Simulation summary

Formula & Space group & Method & Result \\
\hline
Ge$_2$K$_3$NaZn$_2$ & Pm, no. 6 & r2SCAN & hole effective mass at 16 degrees from the crystallographic c direction 0.59 m₀; hole effective mass along b 1.0 m₀; valence-band hole effective mass at an angle of 16° to the reciprocal axis a* 3.5 m₀ \\
Ca$_4$Cl$_8$Hg & C2/m, no. 12 & r2SCAN+rVV10 & hole effective mass along b 0.70 m₀ \\
Mn$_2$O$_9$P$_2$Ra & C2, no. 5 & r2SCAN+U & m$_h$* along a 10 m₀; hole effective mass along b 27 m₀ \\
Tl3Ac2NpS6 & C2/m & r2SCAN+rVV10 & hole effective mass along b 13 m₀; effective mass of holes at 7° to the a-axis 17 m₀ \\